First-principles data

PBEsol ΔSCF on HSE06 geometries run on o-Hf₀.₅Zr₀.₅O₂(100)/a-SiO₂ heterostructure, O atom (bonded to 2 Hf at 2.08 to 2.23 Å and 2 Zr at 2.14 to 2.27 Å; 2.6 Å from the defect's centre; 5.1 Å into the orthorhombic Hf0.5Zr0.5O2 from the interface) at an O vacancy (charge +2; 5.7 Å into the orthorhombic Hf0.5Zr0.5O2 from the interface) in a stack (remark: atoms' shifts narrowly missed their lab check; one small model of the interface; the alloy is an ordered stand-in; atoms move off their sites; the defect has rebonded away from its first site) finished: core-level O 1s binding-energy shift (relative to the mean line inside the orthorhombic Hf0.5Zr0.5O2 without the defect) = 0.44 eV, initial-state part of the O 1s shift (relative to the mean line inside the orthorhombic Hf0.5Zr0.5O2 without the defect) = 0.42 eV, final-state part of the O 1s CLS vs. the mean line in the interior of defect-free o-Hf₀.₅Zr₀.₅O₂ = 0.02 eV
ωB97M-V//ωB97X-D3(BJ) run on gaseous OsO3F, name: fluorotrioxoosmium (remark: not checked against measurements) finished: adiabatic EA = 3.24 eV, anion VDE = 4.14 eV
r2SCAN with spin–orbit coupling + Boltzmann transport with a constant relaxation time run on Zr3Al in Pm-3m, r2SCAN structure (remark: the same calculation in r2SCAN missed its lab check on Hall coefficients for a constant mean free path; the mean Hall coefficient's sign depends on the scattering that is assumed) finished: ordinary Hall coefficient R0 in the weak-field limit at 295 K (negative for electron-like carriers) = 2.07 ×10⁻¹⁰ m³/C
HSE06 ΔSCF run on monoclinic HfO2(001) on amorphous SiO2, Si atom (bonded to 4 O at 1.59 to 1.67 Å; 3.2 Å from the defect's centre; 1.2 Å into the amorphous SiO2 from the interface) at interstitial Hf (charge +4; 1.4 Å into the amorphous SiO2 from the interface) in a stack (remark: atoms' shifts narrowly missed their lab check; one small model of the interface; includes a wider rearrangement of the stack; atoms move off their sites; the frozen core made Si's shifts 12% too large in test molecules) finished: Si 2p core-level shift with respect to the mean binding energy in the interior of a-SiO₂ without the defect = 1.08 eV
r2SCAN-D4//ωB97X-D3(BJ) run on gas-phase reaction H2O + SiH(NH2)3 → H2 + Si(OH)(NH2)3, second reactant: a molecular model of a hydride on nitride; surface modeled: silicon nitride (remark: not checked against measurements) finished: molar reaction enthalpy ΔrH at T = 298 K = -114.1 kJ mol⁻¹
r2SCAN+rVV10 run on 5-atom Mo cluster on the Ag(111) surface, lowest in energy among the heaped or upright isomers (remark: the program warned about an electronic state) finished: shortest Mo-Mo bond length in the cluster = 2.22 Å, shortest adsorbate–Ag(surface) distance = 2.74 Å, cluster net charge from Bader analysis = 1.05 e, total Hirshfeld spin moment of the cluster = 0.9 Bohr magnetons, E_adh (vs. isolated cluster at its as-adsorbed geometry, positive if bound) = 6.94 eV
B2GP-PLYP-D3(BJ)//ωB97X-D3(BJ) run on gas-phase dissociative ionization e⁻ + AlCl2(OEt) → AlCl(OEt)⁺ + Cl + 2 e⁻ (remark: not checked against measurements) finished: thermodynamic energy threshold E_thr at 0 K = 12.20 eV
LAK on r2SCAN geometries run on amorphous In-Ga-Zn oxide (In:Ga:Zn = 1:4:1), Zn atom (neighbours O at 1.91, 1.95, 1.95 and 1.99 Å; nearest metal Zn at 2.86 Å; 6.14 Å from the defect) at an O vacancy holding one H (charge 0; as H on metal; the missing O was bonded to 2 Ga; nearest metals Ga at 1.8 Å, Ga at 2.5 Å, Zn at 2.7 Å, Ga at 2.8 Å and Zn at 3.0 Å) (remark: not checked against measurements; a learned potential made the glass; the isotropic part lacks core polarization; this form is never the stable one in HSE06) finished: isotropic HFCC of ⁶⁷Zn = 9.7 MHz, smallest-magnitude ⁶⁷Zn A-tensor principal component = 9.0 MHz, ⁶⁷Zn hyperfine principal value (intermediate in magnitude) = 9.2 MHz, ⁶⁷Zn hyperfine coupling Azz (largest-magnitude principal value) = 11.0 MHz
DFT (r2SCAN) run on amorphous In-Ga-Zn-O (In:Ga:Zn = 4:2:3), O atom (bonded to 4 Zn at 1.90 to 2.01 Å), undefected host, quenched structure no. 1 (remark: such values missed their lab check; a learned potential made the glass) finished: electric quadrupole coupling constant C_Q of the O-17 nucleus = -2.55 MHz, ηQ = 0.72
HSE06 ΔSCF on r2SCAN+rVV10 geometries run on dehydrated amorphous SiO₂ with strained, exposed Si sites and 1.4 free OH/nm², C atom (bonded to 3 H and C; 2.8 Å above the adsorbate-free surface's top heavy atom) of intact adsorbed SiMe3(NEt2), coverage = 0.69/nm2 (remark: not checked against measurements; one small patch, and a learned potential made the glass; the surface is metastable, as it has a lower form) finished: core-level C 1s binding-energy shift (relative to C bonded to 3 H and C in gaseous SiMe3(NEt2)) = 1.18 eV
r2SCAN ΔSCF on r2SCAN+rVV10 geometries run on pristine TiN(100), C atom (bonded to 3 H and C; one of 2 alike) of intact adsorbed tricarbonyl(2,3-dimethylbutadiene)ruthenium, coverage = 0.86/nm2 (remark: not checked against measurements) finished: initial-state part of the C 1s shift (relative to C bonded to 3 H and C in gaseous Ru(dmbd)(CO)3, after adding the adsorbate-free surface's work function) = -0.76 eV
HSE06 on r2SCAN geometries run on amorphous InGaZnO4 (cooled at 3 K/ps), Zn atom (bonded to 3 O; to 4 O without the defect; 1.75 Å from the defect) at an O vacancy (charge 0; the missing O was bonded to 3 In and 1 Zn; nearest metals Zn at 1.7 Å, In at 1.8 Å, In at 2.6 Å, In at 3.1 Å and In at 3.3 Å) (remark: such values missed their lab check; a learned potential made the glass) finished: ⁶⁷Zn quadrupolar coupling constant C_Q = -20.4 MHz
PBE0-D3(BJ)//ωB97X-D3(BJ) run on gaseous MnI2, name: manganese diiodide (remark: not checked against measurements; probably a little low, as the bonds to iodine come out too short) finished: VEA = 1.48 eV, anion VDE = 1.51 eV
hybrid DFT (HSE06) run on MgO in Fm-3m, interstitial Pt (remark: a lower state may be missing; the guest may have taken a host atom's site; spin-orbit coupling matters here, and is left out; less sure for a partly filled d or f shell; the host's gap may be too narrow; this method missed its lab check) finished: trap level Et − Ev (+4/+2) = 0.76 eV, trap depth Ec − Et (+4/+2) = 5.78 eV
HSE06-D3(BJ)//r2SCAN+rVV10 run on fluorinated m-ZrO₂(1̄11) with 18.0 F/nm², reaction Zr* + THF(g) → Zr(THF)* at a top Zr atom (originally bonded to already come out onto the surface, 6.4 Å from its site, and has 6 F), surface: rebuilt, cell area: 1.33 nm² (remark: not checked against measurements; includes a rearrangement of the surface; the surface has many rebuilt forms, and lower ones may exist; the surface is metastable, as it has a lower form) finished: energy of reaction for ligand uptake = -1.58 eV
ωB97M-V with measured sublimation enthalpies run on reaction Ru(Me-amd)2(CO)2(g) + Si2H6(g) → Ru(s) + 2 SiH3N(C(CH3)(NCH3))(CH3)(g) + 2 CO(g), Me-amd: N,N'-dimethylacetamidinate (remark: this method missed its lab check) finished: enthalpy of reaction at 298 K = -0.71 eV
DFT (r2SCAN) run on V_Al on the Al-terminated (100) surface of CsCl-type ScAl, most stable termination, unreconstructed (remark: not checked against measurements; uses lower magnetic states in which it wasn't relaxed) finished: Vineyard prefactor = 7.6 THz, saddle-point unstable-mode frequency (absolute value) = 1.8 THz
HSE06 on r2SCAN geometries run on amorphous In-Ga-Zn-O (In:Ga:Zn = 3:1:2), O atom (bonded to 2 In and 1 Ga; 3.82 Å from the defect) at interstitial H (charge -1; as a hydroxyl; nearest metals Zn at 2.3 Å, Zn at 2.5 Å, In at 2.6 Å, In at 2.6 Å and In at 2.9 Å) (remark: such values missed their lab check; a learned potential made the glass; it may ionize in a larger cell; metals trap two of the electrons, and in HSE06 such forms are almost never as stable as charge +1; the sign means little, as η is near 1) finished: electric quadrupole coupling constant C_Q of the O-17 nucleus = 5.46 MHz
RPBE on r2SCAN geometries run on V_W in a-W₂N, averaged over sites (remark: not checked against measurements; a learned potential made the glass; sites were chosen for an easy hop of the host's atom) finished: ΔEf relative to bulk tungsten = 0.64 eV
scalar-relativistic r2SCAN run on pair of neutral Si and Cu atoms in vacuum, pair potential normalized to the Coulomb repulsion of the bare nuclei, lowest electronic state obtained (remark: not checked against measurements) finished: φ(r = 0.2 Å) = 0.265, φ(r = 0.25 Å) = 0.209, φ(r = 0.3 Å) = 0.164, φ(r = 0.35 Å) = 0.129, φ(r = 0.4 Å) = 0.103, φ(r = 0.45 Å) = 0.0827
PBEsol + Boltzmann transport with a constant mean free path run on Ca₂Ir₂Si in C2/c, r²SCAN geometry, b < c < a setting (remark: the same calculation in r2SCAN missed its lab check; so anisotropic that a polycrystal's value can lie far from the mean) finished: ordinary RH at 295 K (low-field limit, directional average, negative if electron-like) = 5.23 ×10⁻¹⁰ m³/C
scalar-relativistic CCSD(T) run on pair of neutral Ne and Pd atoms in vacuum, ΔE = E_pair − ΣE_atom, lowest electronic state identified (remark: not checked against measurements) finished: interaction energy at a separation of 0.25 Å = 5284.5 eV, interaction energy at a separation of 0.3 Å = 3445.7 eV, interaction energy at a separation of 0.35 Å = 2371.5 eV, interaction energy at a separation of 0.4 Å = 1702.6 eV, interaction energy at a separation of 0.45 Å = 1243.4 eV, interaction energy at a separation of 0.5 Å = 908.3 eV
B2GP-PLYP-D3(BJ)//ωB97X-D3(BJ) run on gas-phase dissociative electron attachment e⁻ + GeMe3(StBu) → GeMe3⁻ + StBu (remark: not checked against measurements) finished: thermodynamic energy threshold E_thr at 0 K = 2.26 eV
HSE06 ΔSCF on r2SCAN geometries run on amorphous In-Ga-Zn oxide (In:Ga:Zn = 2:1:1), O atom (neighbours Ga at 1.90 Å (which has 6 O), Zn at 2.02 Å (4 O), In at 2.12 Å (5 O), In at 2.29 Å (6 O)), defect-free, quenched sample 3 (remark: not checked against measurements; a learned potential made the glass) finished: O 1s core-level shift (CLS) from the mean O binding energy in the pristine film = 0.16 eV
transition-state theory on rev-vdW-DF2//r2SCAN+rVV10 run on H-terminated Si(001)-(2×1) except at the reaction site, reaction NH3(g) → NH2* + H* (dissociative adsorption) at the two atoms of one dimer (bare Ge and bare Ge), 2.36 nm² supercell (remark: r2SCAN+rVV10 missed its lab check on barriers) finished: log10(rate/s⁻¹) per free site from the gas at 1 Torr, 400 °C = 1.2, log10(rate/s⁻¹) per free site from the gas at 1 Torr, 600 °C = 1.5, log10(rate/s⁻¹) per free site from the gas at 1 Torr, 800 °C = 1.7, log10(rate/s⁻¹) per free site from the gas at 1 Torr, 1000 °C = 1.9, log10 of the surface reaction rate constant in s⁻¹, starting from the adsorbed state, at 400 °C = 4.2, log10 of the surface reaction rate constant in s⁻¹, starting from the adsorbed state, at 600 °C = 6.0
DFT (r2SCAN) run on asymmetric Σ3 [11̄0] tilt boundary with (551̄) and (117) boundary planes in IrAl with the CsCl structure (remark: not checked against measurements; a lower structure may exist) finished: W_sep (work of separation) = 3.76 J/m2
r2SCAN+rVV10 run on perovskite SrTiO₃ supercell of 8 formula units with 1 Sr replaced by La and another 1 by Li, lowest arrangement found, stress-free, space group Amm2, pseudocubic axes a ≤ b ≤ c (remark: not checked against measurements; omits the quantum motion that keeps real SrTiO3 non-polar; includes local shifts around the defects) finished: mean polar displacement Δ_Ti along a = 0.000 Å, average polar displacement of Ti along b = 0.094 Å, average c-axis polar displacement of titanium atoms = 0.094 Å
B2GP-PLYP-D3(BJ)//ωB97X-D3(BJ) run on gas-phase dissociative electron attachment e⁻ + c-C4F8 → c-C4F7⁻ + F, parent molecule: octafluorocyclobutane (remark: not checked against measurements) finished: thermodynamic energy threshold E_thr at 0 K = 1.67 eV
r2SCAN+rVV10//rev-vdW-DF2 run on the reaction CFO* → CF* + O* on Ir(111) (remark: not checked against measurements) finished: reaction energy at infinite separation of the adsorbed species = 0.01 eV
r2SCAN ΔSCF run on HfZrO4 in Pc, Al on Zr's site, polar orthorhombic phase, Hf and Zr in alternate (001) planes, charge -1, atom: O with 1 Al at 2.04 Å, 2 Hf at 2.09 to 2.22 Å and 1 Zr at 2.37 Å, 2.0 Å from the defect (remark: such values missed their lab check) finished: O 1s XPS chemical shift vs. the equivalent site in the defect-free crystal = -0.48 eV, ΔEB(O 1s) relative to the perfect-crystal O site average = -0.26 eV, O 1s initial-state CLS vs. the equivalent site in defect-free bulk = -0.53 eV, final-state relaxation contribution to the O 1s BE shift from the perfect-lattice value at the same site = 0.05 eV
ωB97M-V/SMD//B3LYP-D4 run on aqueous cleavage of the Si-N bond of SiF3-N(SiH3)2 (a cluster model of silicon nitride) by HO2⁻ (keeping its O-O bond), explicit solvation by 3 further H2O, 1 mol dm⁻³ etchant, by an associative mechanism (remark: this method missed its lab check; ωB97M-V's Si-N barriers are far below those from measured etch rates) finished: free energy of activation ΔG_act (25 °C, max. rise from reactants or any prior minimum, even off-path) = 78.9 kJ mol⁻¹, log10(k_Eyring/s⁻¹) per bond at 25 °C with 1 mol/L etchant = -1.0
ωB97M-V//ωB97X-D3(BJ) run on ionizing electron–W(CO)(N₂) collision in the gas phase that yields the W(N₂) cation, a neutral CO fragment and 2 free electrons (remark: not checked against measurements; a ground state's spin is unsure) finished: thermodynamic energy threshold E_thr at 0 K = 8.05 eV